First-principles data

DFT (PBEsol) predicts that polar orthorhombic (Pca21) ZrO2 with Sr on 3.12% of the cation sites and compensating vacancies on 1.56% of the O sites ((001) film at +1% biaxial strain, one quasi-random Zr31SrO63 cell, single domain, axis 1 the long one and 3 along the polarization as counted from fluorite) (remark: not checked against measurements) has an elastic constant C11 of 303 GPa, an elastic constant C22 of 344 GPa, an elastic constant C33 of 334 GPa, an elastic constant C23 of 111 GPa, an elastic constant C13 of 94 GPa and an elastic constant C12 of 111 GPa.
r2SCAN meta-GGA predicts that an O vacancy filled by one H in amorphous In-Ga-Zn oxide, In:Ga:Zn atomic ratio 2:1:3 (charge -1, with H bonded to Ga at 1.67 Å, Zn at 1.73 Å, and 2.69 Å from the nearest O) (remark: a learned potential made the glass; this method's wavenumbers just missed their lab check) has a highest harmonic wavenumber of H of 1540 cm-1 and a Bader charge of H of -0.46 e.
PBEsol on HSE06 geometries gives Cu_{Si} in Si2N2O (disilicon dinitride oxide) (Cmc21) (charge 0, spin 3/2, about C1 symmetry, nucleus: Si with 1 O at 1.61 Å and 3 N at 1.70 to 1.75 Å, 3.11 Å from the atom with the most spin) a net spin on the atom (in its Voronoi cell) of 0.011 electrons.
r²SCAN+rVV10 gives a shorted capacitor of polar (Pca21) Hf0.5Zr0.5O2 (001) between Pt(110) electrodes (8 cation planes thick, ordered alloy, fcc Pt strained to fit the film, abrupt single-domain model, polarization counted from cubic fluorite, polarized from bottom to top, with one O moved from the film's outermost layer into the electrode at the top interface, one per 79 Å², neutral cell, planes counted from the interface that the polarization points away from) (remark: not checked against measurements; the electrode is strained by up to 5.7%; an electrode reconstructed; the defect is spread over several sites) a defect-induced band shift relative to the Fermi level in cation plane 7 of -0.25 eV and a defect-induced band shift relative to the Fermi level in cation plane 8 of -0.20 eV.